CrMoB4 (P6/mmm, No. 191) was studied in PET-OMat-S (machine-learned potential), where its formation enthalpy equals -0.32 eV per atom.